r²SCAN+rVV10 predicts that a free-standing (010) slab of antipolar orthorhombic (Pbca) HfO2 with 6 cation layers (Miller indices referred to a 10.0 × 5.2 × 5.0 Å cell, under +3% biaxial strain, clean surfaces) (remark: not checked against measurements) has a separation of cation layers 1 and 2 (layer 1 outermost, mean of the two faces) of 2.522 Å, a separation of cation layers 2 and 3 (layer 1 outermost, mean of the two faces) of 2.644 Å and a separation of cation layers 3 and 4 (layer 1 outermost, mean of the two faces) of 2.546 Å.
r²SCAN+rVV10 predicts that a free-standing (100) slab of tetragonal (P42/nmc) ZrO2 with 8 cation layers (indexed with a = 3.6 Å, b = 3.6 Å, c = 5.2 Å, 1 × (O → 2 Cl) per 37 Å² surface cell on each side) (remark: not checked against measurements) has a separation of cation layers 1 and 2 (layer 1 outermost, mean of the two faces) of 1.563 Å, a separation of cation layers 2 and 3 (layer 1 outermost, mean of the two faces) of 1.936 Å, a separation of cation layers 3 and 4 (layer 1 outermost, mean of the two faces) of 1.750 Å and a separation of cation layers 4 and 5 (layer 1 outermost, mean of the two faces) of 1.837 Å.